monoclinic LiYb₂Fe₂N₃ [C2/c] by hybrid DFT (HSE06) → calculated direct gap E_g^dir 0.81 eV
MnTi2O4 [I41/a] by r2SCAN+U → elastic stiffness C16 1.8 GPa